First-principles data

With mTASK, we obtain for BeHg3S4 [P-43m] a conduction-band effective mass of 0.17 mₑ.